Computed values

Calculations on an O atom (bonded to 4 Zn; 3.19 Å from the defect) at an O vacancy holding one H (charge -1; as H on metal; the missing O was bonded to 3 In and 1 Zn; nearest metals Zn at 1.5 Å, Zn at 1.7 Å, Zn at 1.8 Å, Zn at 2.4 Å and Zn at 3.2 Å) in glassy InGaZnO<sub>4</sub> with r2SCAN (remark: not checked against measurements; a learned potential made the glass; metals trap two of the electrons, and in HSE06 such forms are almost never as stable as charge +1; includes a lasting rearrangement of the glass; without the cell's charged background, about 0.2 eV higher per unit of positive charge; with the core hole its sign may differ) yield an initial-state O 1s binding energy relative to the average for oxygen in the defect-free film of 0.23 eV and an O 1s binding energy shift in the initial-state approximation, relative to the same atom without the defect of 0.09 eV.